Computed values

Compound	Symmetry	Functional	B_0 [GPa]
orthorhombic CdSbS2Cl	Pnma, #62	r²SCAN	36